Simulation summary

PBE+D3(BJ) predicts that Ga6Te4SeS (space group Cm) has an orientationally averaged effective hole mass (harmonic average) of 0.350 m_e and a mixing energy relative to Ga3Te2Se and Ga3Te2S in the C2/m structure of 0.549 meV atom⁻¹.
GGA-PBEsol gives cubic LiNa3H4 (space group Pm-3m) an orientationally averaged effective hole mass (harmonic average) of 0.961 m_e, a polycrystalline shear modulus in the Voigt-Reuss-Hill approximation of 23.50 GPa, a Young's modulus (Voigt–Reuss–Hill average) of 54.50 GPa, a highest zone-center phonon frequency of the computed cell of 909.7 cm^-1, a ν_VRH of 0.160 and a longitudinal wave velocity of the polycrystalline aggregate of 6.601 km s⁻¹.
DFT-LDA gives a nanosheet of alpha-GeSe (1L) (remark: doubtful) an orientationally averaged effective hole mass (harmonic average) of 0.127 m_e.
PBE+D3(BJ) gives a nanosheet of hexagonal BiTeCl (space group P63mc) (3-layer stack) an orientationally averaged effective hole mass (harmonic average) of 1.629 m_e.
GGA-PBEsol predicts that trigonal AlGaInP3 (space group P3m1) has an orientationally averaged effective hole mass (harmonic average) of 0.236 m_e, a polycrystalline shear modulus in the Voigt-Reuss-Hill approximation of 42.07 GPa, a Young's modulus (Voigt–Reuss–Hill average) of 107.0 GPa, a C11 of 140.1 GPa and a C12 of 48.77 GPa.
r²SCAN gives trigonal Al2GaAsSb2 (space group P3m1) an orientationally averaged effective hole mass (harmonic average) of 0.134 m_e.
PBEsol+D3(BJ) predicts that monoclinic AlIn2PAs2 (space group Cm) has an orientationally averaged effective hole mass (harmonic average) of 0.082 m_e.
DFT-LDA predicts that monoclinic InAlGa6N8 (space group Cm) has an orientationally averaged effective hole mass (harmonic average) of 0.515 m_e.
DFT-LDA predicts that a nanosheet of monoclinic Ge2Sb4Se3Te5 (space group Cm) (1L) has an orientationally averaged effective hole mass (harmonic average) of 0.379 m_e.
GGA-PBEsol predicts that monoclinic SnGe3S2Te2 (space group Pm) has an orientationally averaged effective hole mass (harmonic average) of 0.325 m_e.
DFT-LDA predicts that a sheet of H2NiO2 (space group P-3m1) (3 layers) has an orientationally averaged effective hole mass (harmonic average) of 1.125 m_e and a maximum site-projected spin moment of 1.577 μB.
PBE+D3 gives monoclinic Zn3GaAl2In3O12 (space group Cm) (remark: doubtful) an orientationally averaged effective hole mass (harmonic average) of 1.899 m_e.
DFT-LDA predicts that cubic Ti2SrBaO6 (space group Fm-3m) (remark: doubtful) has an orientationally averaged effective hole mass (harmonic average) of 1.097 m_e.
SCAN gives orthorhombic TiSiO4 (space group Cmmm) an orientationally averaged effective hole mass (harmonic average) of 1.808 m_e.
PBE+D3(BJ) predicts that Hf3Zr2S10 (space group C2/m) has an orientationally averaged effective hole mass (harmonic average) of 0.639 m_e.
LDA+U gives tetragonal VScSr2O6 (space group I4/m) (remark: doubtful) an orientationally averaged effective hole mass (harmonic average) of 1.704 m_e.
PBE+D3(BJ) predicts that monoclinic MoWS3Se (space group Cm) has an orientationally averaged effective hole mass (harmonic average) of 0.720 m_e.
r²SCAN gives triclinic Sn3SiSSe7 (space group P1) an orientationally averaged effective hole mass (harmonic average) of 0.649 m_e and a mixing energy relative to Sn4SSe7 and Si4SSe7 in the C2 structure of 0.773 meV atom⁻¹.
GGA-PBEsol predicts that YInAlGaO6 (space group R3) has an orientationally averaged effective hole mass (harmonic average) of 2.147 m_e, a polycrystalline shear modulus in the Voigt-Reuss-Hill approximation of 82.89 GPa, a Young's modulus (Voigt–Reuss–Hill average) of 212.7 GPa, a C11 of 338.3 GPa, a C12 of 160.8 GPa and a C13 of 88.22 GPa.
mBJ predicts that monoclinic Ga3In3As2PSb3 (space group Pm) has an orientationally averaged effective hole mass (harmonic average) of 0.112 m_e.
r2SCAN+D3(BJ) gives monoclinic Sb2S3 (space group C2/m) (remark: doubtful) an orientationally averaged effective hole mass (harmonic average) of 2.550 m_e.
r2SCAN+rVV10 predicts that rhombohedral NbTaLiNaO6 (space group R3) (remark: doubtful) has an orientationally averaged effective hole mass (harmonic average) of 2.320 m_e.
GGA-PBEsol predicts that hexagonal TiSiC2 (space group P63mc) has an orientationally averaged effective hole mass (harmonic average) of 0.718 m_e, a polycrystalline shear modulus in the Voigt-Reuss-Hill approximation of 75.59 GPa, a Young's modulus (Voigt–Reuss–Hill average) of 199.8 GPa, a C11 of 343.2 GPa and a C12 of 126.8 GPa.
MS2 gives a sheet of Cr2I3Br3 an orientationally averaged effective hole mass (harmonic average) of 1.012 m_e and a maximum site-projected spin moment of 2.770 μB.
GGA-PBE gives monoclinic HfIn2Sc4MgO12 (space group C2) (remark: doubtful) an orientationally averaged effective hole mass (harmonic average) of 2.671 m_e.
GLLB-SC gives monoclinic Ge8S4Te3Se (space group Cm) an orientationally averaged effective hole mass (harmonic average) of 0.243 m_e.
r²SCAN predicts that rhombohedral CsGeI3 has an orientationally averaged effective hole mass (harmonic average) of 0.172 m_e.
GGA-PBEsol gives trigonal Mg6S4TeSe (space group P3) (remark: doubtful) an orientationally averaged effective hole mass (harmonic average) of 0.702 m_e.
vdW-DF predicts that monoclinic Y2LuLaO6 (space group Pm) has an orientationally averaged effective hole mass (harmonic average) of 1.108 m_e.
GGA-PBE gives rhombohedral Ga2ScYO6 (space group R3) (remark: doubtful) an orientationally averaged effective hole mass (harmonic average) of 2.186 m_e.
GGA-PBE predicts that rhombohedral Sn2CdZnO6 (space group R3) has an orientationally averaged effective hole mass (harmonic average) of 2.585 m_e.
GGA-PBEsol predicts that triclinic SiGe3N4O2 (space group P1) (remark: doubtful) has an orientationally averaged effective hole mass (harmonic average) of 2.545 m_e.